Calculated properties

GGA-PBE gives the (010) surface plane of BiSb [P2_1/m] (4.5 Å thin film) a surface formation energy of 0.23 J/m².
MACE-MPA-0 (machine-learned potential) gives the (001) surface plane of pseudobrookite Fe2TiO5 (5.1 Å thin film) (remark: not the ground state) a surface formation energy of 1.04 J/m².
LDA (VWN) predicts that the (0001) surface plane of Cu2ZrP2 [P-3m1] (18.3 Å thin film) (remark: doubtful: it includes the strain energy of another functional's geometry) has a surface formation energy of 0.88 J/m².
PET-MAD-S 1.6 (machine-learned potential) gives the (11-20) surface of GaTaC2 [R3m] (8.6 Å film) a surface formation energy of 2.07 J/m².
PET-OMat-S (machine-learned potential) gives the (100) surface plane of ZrGa3 [I4/mmm] (7.8 Å thin film) a surface formation energy of 1.39 J/m².
r²SCAN gives the (0001) surface plane of hexagonal Gd2O3 [P-3m1] (5.8 Å thin film) (remark: doubtful: it includes the strain energy of another functional's geometry) a surface formation energy of 0.82 J/m².
RPBE predicts that the (100) surface plane of ordered NiGe0.5Si0.5 [Pmn2_1] (5.1 Å thin film) (remark: doubtful: it includes the strain energy of another functional's geometry) has a surface formation energy of 1.36 J/m².
r²SCAN gives the (0001) surface of β-Sn3N4 [P63/m] (6.9 Å film) a surface formation energy of 1.78 J/m².
SevenNet-l3i5 (machine-learned potential) gives the (100) surface of TiMo [Cmmm] (4.8 Å film) a surface formation energy of 2.26 J/m².
SevenNet-0 (machine-learned potential) predicts that the (001) surface of SrSi2 [P4132] (9.7 Å film) has a surface formation energy of 0.47 J/m².
GGA-PBEsol gives the (11-20) surface plane of ordered In0.5Al0.5As0.5Sb0.5 [R3m] (7.8 Å thin film) a surface formation energy of 0.44 J/m².
GGA-PBEsol gives the (110) surface plane of D03 Fe3Si (4.0 Å thin film) (remark: doubtful: it includes the strain energy of another functional's geometry) a surface formation energy of 2.60 J/m².